At the PET-OMAD-S+D3(BJ) (machine-learned potential) level, tetragonal SiS2 in I-42d (+1.6% biaxial strain in the (110) plane) shows an elastic strain energy of 2.196 meV per atom and an average in-plane stress (tensile positive) of 1.065 GPa.
According to PBEsol, Pb5 Se1 Te4 in No. 12 (+1% biaxial strain in the (010) plane) has an elastic strain energy of 1.746 meV per atom and an average in-plane stress (tensile positive) of 0.854 GPa.
According to rev-vdW-DF2, CdI2-type hafnium diselenide (+1% uniaxial strain along [0001]) has an elastic strain energy of -0.053 meV per atom and a uniaxial stress (tension positive) of 0.328 GPa.
According to MEAM (force field), Al2 Pd1 in No. 225 (+2.4% biaxial strain in the (001) plane) has an elastic strain energy of 6.234 meV per atom and an average in-plane stress (tensile positive) of 2.655 GPa.